Calculated properties

formula, symmetry, method, result
Sc2Zr2Ag, I4/mmm, r²SCAN, free-carrier plasma frequency 3.58 eV; RMS Fermi velocity 2.76 ×10⁵ m/s; electrical resistivity times electron MFP 12.0 ×10⁻¹⁶ Ω m²; minimum plasma frequency 3.00 eV; largest intraband plasma frequency 3.83 eV; figure of merit ρλ along the optimal transport axis 10.6 ×10⁻¹⁶ Ω m²
Sc2Ru3Sn, No. 65, r²SCAN, free-carrier plasma frequency 4.79 eV; RMS Fermi velocity 4.95 ×10⁵ m/s; electrical resistivity times electron MFP 11.7 ×10⁻¹⁶ Ω m²; minimum plasma frequency 4.45 eV; largest intraband plasma frequency 5.13 eV; figure of merit ρλ along the optimal transport axis 9.97 ×10⁻¹⁶ Ω m²
Mn6O5F7, No. 1, r²SCAN+U, free-carrier plasma frequency 0.62 eV; RMS Fermi velocity 1.44 ×10⁵ m/s; electrical resistivity times electron MFP 195 ×10⁻¹⁶ Ω m²; minimum plasma frequency 0.44 eV; largest intraband plasma frequency 0.79 eV; figure of merit ρλ along the optimal transport axis 131 ×10⁻¹⁶ Ω m²
Ni6ZnP3, No. 36, r²SCAN, free-carrier plasma frequency 2.53 eV; RMS Fermi velocity 2.80 ×10⁵ m/s; electrical resistivity times electron MFP 23.5 ×10⁻¹⁶ Ω m²; minimum plasma frequency 1.71 eV; largest intraband plasma frequency 3.42 eV; figure of merit ρλ along the optimal transport axis 13.5 ×10⁻¹⁶ Ω m²
LaRhPb, No. 189, r²SCAN, free-carrier plasma frequency 2.78 eV; RMS Fermi velocity 2.66 ×10⁵ m/s; electrical resistivity times electron MFP 19.7 ×10⁻¹⁶ Ω m²; minimum plasma frequency 2.65 eV; largest intraband plasma frequency 3.02 eV; figure of merit ρλ along the optimal transport axis 16.9 ×10⁻¹⁶ Ω m²
Y3CBi, No. 127, r²SCAN, free-carrier plasma frequency 3.73 eV; RMS Fermi velocity 4.64 ×10⁵ m/s; electrical resistivity times electron MFP 17.4 ×10⁻¹⁶ Ω m²; minimum plasma frequency 3.50 eV; largest intraband plasma frequency 4.17 eV; figure of merit ρλ along the optimal transport axis 13.3 ×10⁻¹⁶ Ω m²
Mg3PdPt2Ga3, P-62m, r²SCAN, free-carrier plasma frequency 5.45 eV; RMS Fermi velocity 8.00 ×10⁵ m/s; electrical resistivity times electron MFP 14.4 ×10⁻¹⁶ Ω m²; minimum plasma frequency 5.08 eV; largest intraband plasma frequency 5.63 eV; figure of merit ρλ along the optimal transport axis 14.4 ×10⁻¹⁶ Ω m²
MgPd5P, P4/mmm, r²SCAN, free-carrier plasma frequency 4.23 eV; RMS Fermi velocity 6.41 ×10⁵ m/s; electrical resistivity times electron MFP 18.4 ×10⁻¹⁶ Ω m²; minimum plasma frequency 3.89 eV; largest intraband plasma frequency 4.85 eV; figure of merit ρλ along the optimal transport axis 13.7 ×10⁻¹⁶ Ω m²
LiPt2, Fd-3m, r²SCAN, free-carrier plasma frequency 5.75 eV; RMS Fermi velocity 7.88 ×10⁵ m/s; electrical resistivity times electron MFP 12.5 ×10⁻¹⁶ Ω m²
Ni3Cu, No. 25, r²SCAN, free-carrier plasma frequency 6.05 eV; RMS Fermi velocity 4.12 ×10⁵ m/s; electrical resistivity times electron MFP 7.24 ×10⁻¹⁶ Ω m²; minimum plasma frequency 5.71 eV; largest intraband plasma frequency 6.57 eV; figure of merit ρλ along the optimal transport axis 5.66 ×10⁻¹⁶ Ω m²
ordered SrGe0.5Si0.5, No. 38, r²SCAN, free-carrier plasma frequency 2.30 eV; RMS Fermi velocity 4.64 ×10⁵ m/s; electrical resistivity times electron MFP 45.4 ×10⁻¹⁶ Ω m²; minimum plasma frequency 1.42 eV; largest intraband plasma frequency 3.00 eV; figure of merit ρλ along the optimal transport axis 28.8 ×10⁻¹⁶ Ω m²
La3S4, No. 220, r²SCAN, free-carrier plasma frequency 2.06 eV; RMS Fermi velocity 1.94 ×10⁵ m/s; electrical resistivity times electron MFP 24.0 ×10⁻¹⁶ Ω m²
Cr5FeRh6, Immm, r²SCAN, free-carrier plasma frequency 3.83 eV; RMS Fermi velocity 2.73 ×10⁵ m/s; electrical resistivity times electron MFP 10.4 ×10⁻¹⁶ Ω m²; minimum plasma frequency 3.69 eV; largest intraband plasma frequency 4.01 eV; figure of merit ρλ along the optimal transport axis 9.20 ×10⁻¹⁶ Ω m²
ScCu4Zn8, No. 139, r²SCAN, free-carrier plasma frequency 4.76 eV; RMS Fermi velocity 5.45 ×10⁵ m/s; electrical resistivity times electron MFP 12.7 ×10⁻¹⁶ Ω m²; minimum plasma frequency 4.70 eV; largest intraband plasma frequency 4.90 eV; figure of merit ρλ along the optimal transport axis 12.1 ×10⁻¹⁶ Ω m²
Ba2PdIn4Ga3, No. 115, r²SCAN, free-carrier plasma frequency 3.93 eV; RMS Fermi velocity 5.35 ×10⁵ m/s; electrical resistivity times electron MFP 20.2 ×10⁻¹⁶ Ω m²; minimum plasma frequency 3.08 eV; largest intraband plasma frequency 4.29 eV; figure of merit ρλ along the optimal transport axis 16.9 ×10⁻¹⁶ Ω m²
MoCuAl2, No. 65, r²SCAN, free-carrier plasma frequency 5.45 eV; RMS Fermi velocity 6.72 ×10⁵ m/s; electrical resistivity times electron MFP 11.6 ×10⁻¹⁶ Ω m²; minimum plasma frequency 5.24 eV; largest intraband plasma frequency 5.69 eV; figure of merit ρλ along the optimal transport axis 10.8 ×10⁻¹⁶ Ω m²
Sc2TaRu3, No. 65, r²SCAN, free-carrier plasma frequency 5.09 eV; RMS Fermi velocity 7.51 ×10⁵ m/s; electrical resistivity times electron MFP 14.9 ×10⁻¹⁶ Ω m²; minimum plasma frequency 4.97 eV; largest intraband plasma frequency 5.24 eV; figure of merit ρλ along the optimal transport axis 13.9 ×10⁻¹⁶ Ω m²
Sr2PdCu3Sb4, No. 115, r²SCAN, free-carrier plasma frequency 4.20 eV; RMS Fermi velocity 6.38 ×10⁵ m/s; electrical resistivity times electron MFP 19.5 ×10⁻¹⁶ Ω m²; minimum plasma frequency 3.09 eV; largest intraband plasma frequency 4.66 eV; figure of merit ρλ along the optimal transport axis 16.1 ×10⁻¹⁶ Ω m²
Fe2Si (diiron silicide), No. 164, r²SCAN, free-carrier plasma frequency 3.20 eV; RMS Fermi velocity 4.05 ×10⁵ m/s; electrical resistivity times electron MFP 21.3 ×10⁻¹⁶ Ω m²; minimum plasma frequency 0.59 eV; largest intraband plasma frequency 3.90 eV; figure of merit ρλ along the optimal transport axis 14.6 ×10⁻¹⁶ Ω m²
In6Al7, No. 166, r²SCAN, free-carrier plasma frequency 8.78 eV; RMS Fermi velocity 12.1 ×10⁵ m/s; electrical resistivity times electron MFP 8.04 ×10⁻¹⁶ Ω m²; minimum plasma frequency 8.55 eV; largest intraband plasma frequency 8.90 eV; figure of merit ρλ along the optimal transport axis 7.92 ×10⁻¹⁶ Ω m²
CaRh4Bi12, No. 204, r²SCAN+rVV10, free-carrier plasma frequency 2.21 eV; RMS Fermi velocity 3.64 ×10⁵ m/s; electrical resistivity times electron MFP 40.5 ×10⁻¹⁶ Ω m²
Y3RhPd, No. 2, r²SCAN, free-carrier plasma frequency 2.77 eV; RMS Fermi velocity 3.16 ×10⁵ m/s; electrical resistivity times electron MFP 21.6 ×10⁻¹⁶ Ω m²; minimum plasma frequency 2.26 eV; largest intraband plasma frequency 3.27 eV; figure of merit ρλ along the optimal transport axis 16.4 ×10⁻¹⁶ Ω m²
MnGaSi, No. 139, r²SCAN, free-carrier plasma frequency 3.16 eV; RMS Fermi velocity 3.54 ×10⁵ m/s; electrical resistivity times electron MFP 18.3 ×10⁻¹⁶ Ω m²; minimum plasma frequency 1.40 eV; largest intraband plasma frequency 3.74 eV; figure of merit ρλ along the optimal transport axis 13.2 ×10⁻¹⁶ Ω m²
MgTaNi4, No. 216, r²SCAN, free-carrier plasma frequency 3.18 eV; RMS Fermi velocity 2.23 ×10⁵ m/s; electrical resistivity times electron MFP 12.3 ×10⁻¹⁶ Ω m²